With harmonic transition-state theory on rev-vdW-DF2, we obtain for H transfer to the surface, SiHOC(CH3)(CHC(CH3)(O))* → SiOC(CH3)(CHC(CH3)(O))* + H*, on Rh(211) (remark: this method missed its lab check on barriers; a bond is so stretched that an adsorbate may be little more than its pieces) a base-10 logarithm of the forward reaction rate constant in s⁻¹ at 200 °C of 12.8, a base-10 logarithm of the forward reaction rate constant in s⁻¹ at 300 °C of 12.8 and a base-10 logarithm of the forward reaction rate constant in s⁻¹ at 400 °C of 12.8.

With transition-state theory on r2SCAN+rVV10, we obtain for the reaction O-H* + HfCp2Me2 → O-Hf(C5H5)Me2* + CpH (HfCp2Me2 = bis(cyclopentadienyl)dimethylhafnium) on amorphous MoO3 with 4.1 OH/nm² (model of the native oxide on Mo) (1.46 nm² supercell, gas pressure 10 Pa) (remark: this method missed its lab check on sticking probabilities; an upper limit; from a constrained structure, not a true saddle; one patch of a glass that a learned potential made; with estimated vibrations) a base-10 logarithm of the per-site net rate in s⁻¹ at 150 °C, assuming no competing reactions of -5.4, a base-10 logarithm of the per-site net rate in s⁻¹ at 250 °C, assuming no competing reactions of -4.7, a base-10 logarithm of the per-site net rate in s⁻¹ at 350 °C, assuming no competing reactions of -4.3 and a base-10 logarithm of the per-site net rate in s⁻¹ at 450 °C, assuming no competing reactions of -3.9.